Simulation summary

With PBEsol+D3(BJ), we obtain for AlGaSe$_{3}$ (space group Cmc2$_{1}$, #36) (remark: doubtful: it includes the strain energy of another functional's geometry) an E$_{f}$ of -0.71 eV per atom.
Calculations on Zr$_{4}$Mg$_{2}$CN (space group P$\bar{3}$m1, #164) with DFT-PBEsol yield an E$_{f}$ of -0.75 eV per atom.
With DFT (r2SCAN), we obtain for LaV2Si2C (space group P4/mmm) an E$_{f}$ of -0.68 eV per atom.
Calculations on Pb$_{2}$Mg$_{5}$SrO (space group Cm, #8) with DFT (LDA) (remark: doubtful: it includes the strain energy of another functional's geometry) yield an E$_{f}$ of -0.71 eV per atom.
With SevenNet-0+D3(BJ) (machine-learned potential), we obtain for TaNa$_{2}$CsSe$_{3}$S (space group Cm, #8) (remark: doubtful: it relaxed to a cell whose proportions differ from the given one's by over 8%) an E$_{f}$ of -1.09 eV per atom.
Calculations on Bi$_{3}$TeS$_{2}$ (space group P$\bar{3}$m1, #164) with rev-vdW-DF2 yield an E$_{f}$ of -0.31 eV per atom.
Calculations on RuLaNa$_{2}$O$_{6}$ (space group Fm$\bar{3}$m, #225) with MACE-MPA-0 (machine-learned potential) yield an E$_{f}$ of -1.77 eV per atom.
With PET-OMat-S (machine-learned potential), we obtain for Hg$_{5}$MgSe$_{2}$Te$_{4}$ (space group P3m1, #156) an E$_{f}$ of -0.28 eV per atom.
With DFT (r2SCAN), we obtain for Au2AgSn (space group R3m) an E$_{f}$ of 0.03 eV per atom.
Calculations on Tl2SnBr6 (space group Fm-3m) with DFT-PBEsol yield an E$_{f}$ of -0.88 eV per atom.
With SevenNet-0 (machine-learned potential), we obtain for ordered In$_{0.8}$Ga$_{0.2}$As$_{0.2}$Sb$_{0.8}$ (space group Imm2, #44) an E$_{f}$ of -0.14 eV per atom.
Calculations on HfLa$_{2}$CaO$_{6}$ (space group P$\bar{6}$m2, #187) with DFT (r2SCAN) yield an E$_{f}$ of -3.52 eV per atom.
With DFT-PBEsol, we obtain for Ag$_{3}$TeSe$_{4}$ (space group Imma, #74) an E$_{f}$ of -0.05 eV per atom.
With DFT (r2SCAN), we obtain for copper germanium telluride (space group Imm2, #44) an E$_{f}$ of -0.13 eV per atom. In experiments on Cu2GeTe3 (phase not stated), the formation enthalpy is -92 kJ/mol (298 K, EMF).
With MS1, we obtain for HfTaIr6 (space group Fm-3m) (remark: doubtful: it includes the strain energy of another functional's geometry) an E$_{f}$ of -0.77 eV per atom.
With DFT (r2SCAN), we obtain for Pb2Zn2STe3 (space group R3m) an E$_{f}$ of -0.41 eV per atom.